DFT results

We ran r2SCAN and HSE06 on BaCu(SeO3)2 (Pmn2_1) and found that its maximum longitudinal piezoelectric stress coefficient is 0.47 C/m², its longitudinal d_max is 5.6 pC/N, its largest shear piezoelectric modulus d is 13.1 pC/N, its hydrostatic charge coefficient d_h (absolute value) is 4.8 pC/N, its maximum longitudinal piezoelectric voltage coefficient g_33* is 65.1 mV m/N and its max. coupling kt² is 2.8 %.
We ran r²SCAN on ZnBe2S3 (Fdd2) and found that its energy above the ground-state hull is 19 meV/atom, its E_coh is 4.11 eV per atom and its ρ is 3.11 g cm⁻³.